The reaction N(surface) + 3/2 Cl2(g) → 3 Cl(surface) + 1/2 N2(g) on initially bare GaN(10-10), after replacing 3.0 N per nm² by 3 Cl each (0.99 nm² slab cell) was studied in HSE06//r2SCAN+rVV10 (remark: not checked against measurements; a rebuilt layer, which a real surface needn't reach), where its mean reaction energy between zero coverage and this coverage equals -5.21 eV.

Within HSE06 on r2SCAN geometries, an In atom (neighbours O at 2.04, 2.09 and 2.18 Å; nearest metal Zn at 2.77 Å; 3.41 Å from the defect) with the most spin in its sphere at an O vacancy holding one H (charge 0; as H on metal; the missing O was bonded to 2 In and 1 Ga; nearest metals Ga at 1.7 Å, In at 1.9 Å, Ga at 3.3 Å, In at 3.4 Å and Zn at 3.7 Å) in amorphous InGaZnO4 with a low mass density of 4.75 g cm⁻³ (remark: not checked against measurements; a learned potential made the glass; this method's Ga and In couplings were 30 to 70% too small in two measured radicals; the isotropic part lacks core polarization; this form is never the stable one in HSE06) is found to have an A_iso(¹¹⁵In) of 6715 MHz, a smallest-magnitude principal value of the ¹¹⁵In hyperfine tensor of 6606 MHz, an intermediate-magnitude principal value of the ¹¹⁵In hyperfine tensor of 6609 MHz and a ¹¹⁵In A-tensor principal value (largest by absolute value) of 6931 MHz.

Within r2SCAN+rVV10 on rev-vdW-DF2 geometries, an ordered monolayer of the phosphonic acid C12H27O3P (R-PO(OH)2 → RPO3H* + H*, R = dodecyl, H* on a surface anion) on bare wurtzite ZnO(10-10) (remark: this kind of calculation missed its lab check; at one density or more, a proton has passed between the heads, so the equation gives their average form; at one density or more, protons moved, so the layer isn't quite the equation's product) is found to have a most stable coverage by energy per molecule (among 2.39, 2.98 and 3.98) of 2.39 molecules/nm².

Substitutional Cu on the Al site in alpha-alumina (charge 0, spin 1, about C3 symmetry, nucleus: O with 3 Al at 1.86 to 1.97 Å and 1 Cu at 2.00 Å, 2.0 Å from the atom with the most spin, mean of 3 alike) was studied in DD-PBE0 on HSE06 geometries, where its isotropic ¹⁷O hyperfine constant A_iso equals -25.9 MHz, its oxygen-17 anisotropic hyperfine constant b, defined by A∥ = a + 2b equals -13.2 MHz, its ¹⁷O quadrupole coupling constant equals 2.88 MHz and its net spin within the atom's Voronoi cell equals 0.139 electrons.

N on O's site in amorphous In-Ga-Zn oxide (In:Ga:Zn = 3:1:1) (at an O site originally bonded to Zn at 1.92 Å, In at 2.06 Å, In at 2.08 Å) was studied in HISS (remark: a learned potential made the glass; not checked against measurements, and a related check on crystals missed; a single hole may be bound too weakly; one site in one model), where its (+/0) thermodynamic transition level below the conduction band edge equals 1.24 eV, its (0/−) thermodynamic transition level below the conduction band edge equals 0.76 eV, its (+/0) thermodynamic transition level above the valence band edge equals 1.79 eV and its (0/−) thermodynamic transition level above the valence band edge equals 2.27 eV.

the elementary step Al(C2H5)I2* → AlI2* + C2H5* on Al-terminated γ-phase TiAl(110) was studied in RPBE//rev-vdW-DF2 (remark: the saddle has no imaginary mode on a rigid slab), where its barrier height from the adsorbed reactant to the transition state equals 0.33 eV and its transition-state energy relative to the gas-phase reactant equals -0.65 eV.

Within r2SCAN+rVV10, a Hf atom (bonded to 3 N and 2 C, and to 2 Si of the surface) of intact adsorbed HfCp(NMe2)3 on bare TiSi2 (001) substrate (C54 phase) (0.64 nm⁻² coverage) (remark: the thin slab distorts; the surface is metastable, as it has a lower form; partly dissociated, with a bond stretched by over 18%) is found to have a z coordinate relative to the highest non-hydrogen atom of the slab without adsorbate of 2.5 Å.

N_O in free-standing monolayer BiOCl was studied in dielectric-dependent range-separated hybrid r2SCAN (remark: one charge is never the lowest in HSE06 (negative U); such values missed their lab check), where its (0/−) thermodynamic transition level above the valence band edge equals 1.37 eV, its (0/−) thermodynamic transition level below the conduction band edge equals 3.56 eV and its (0/-1) charge transition level relative to the vacuum level equals -7.44 eV.

SiH3F on the Si-terminated PtSi(011) surface (axes b < a < c) was studied in detailed balance with unit sticking on optB88-vdW//rev-vdW-DF2 (remark: the same calculation in rev-vdW-DF2 missed its lab check on binding energies), where its log10 of the desorption rate constant in s⁻¹ at 200 °C equals 11.8, its log10 of the desorption rate constant in s⁻¹ at 300 °C equals 12.2 and its log10 of the desorption rate constant in s⁻¹ at 400 °C equals 12.5.

the surface reaction C2H4(ads) + O(ads) → CH2CH(ads) + OH(ads) on Ru(10-15) was studied in harmonic transition-state theory on RPBE//rev-vdW-DF2, where its log10 of the forward rate constant in s⁻¹ at 200 °C, per site at unit coverages equals -3.5, its log10 of the forward rate constant in s⁻¹ at 300 °C, per site at unit coverages equals -0.5, its log10 of the forward rate constant in s⁻¹ at 400 °C, per site at unit coverages equals 1.5 and its common logarithm of the rate constant of the back reaction in s⁻¹ per site, at 300 °C and unit coverages equals 4.3.

Within CCSD(T)//ωB97X-D3(BJ), the process HfH2Cl(g) + e⁻ → HfH2(g) + Cl⁺(g) + 2e⁻ (remark: not checked against measurements) is found to have a minimum energy thermochemically required for the reaction at 0 K of 18.28 eV.

Si(OEt)4 adsorbed on hydroxylated hexagonal La2O3(0001), with 10.0 OH per nm² (molecular adsorbate, areal density 0.83 nm⁻²) was studied in ωB97M-V//r2SCAN+rVV10 (remark: not checked against measurements; one of several forms of this termination; the surface is metastable, as it has a lower form), where its adsorption energy, negative when adsorption is favourable equals -1.66 eV.